- the aqueous cleavage of the In-O bond of In(OH)2(H2O)-OZn(OH)(H2O)2 (a cluster model of an oxide of In, Ga, Zn or Sn, such as IGZO or ITO) by water, 3 further explicit waters, in pure water, hydrolysis: PBE0-D3(BJ)/SMD//B3LYP-D4 (remark: this method missed its lab check; includes the metal's uptake of water; the metal may hold too few waters; forms with a further bridge, which can be much lower, were left out) Gibbs energy of activation Δ‡G from separated reactants (indium–oxygen bond cleavage, T = 25 °C) 27.6 kJ mol⁻¹, ΔG_PC relative to isolated reactants (T = 25 °C) 4.0 kJ mol⁻¹
- the aqueous oxidation of the Ge-Si bond of GeH2(SiH3)-SiH3 (a cluster model of SiGe) by H2O2 with H3O⁺, 3 further explicit waters, etchant at 1 mol/L, its parts already together, one-step oxidation: r2SCAN-D4/SMD//B3LYP-D4 (remark: this method missed its lab check) Gibbs free energy of activation from the separated reactants, Ge–O and Si–O forming, Ge–Si and O–O breaking, 2 H transferred, T = 25 °C 97.6 kJ mol⁻¹